Computed values

r2SCAN + T-matrix gives W at the C position in 3C-SiC (q = +2, W displaced from the lattice site after relaxation) (remark: not checked against measurements; the defect's scattering is probably a little low; a charged defect's resonance can depend on the cell's size) a first (lowest) phonon-scattering resonance frequency, from phase shifts, whether sharp or broad of 3.6 THz.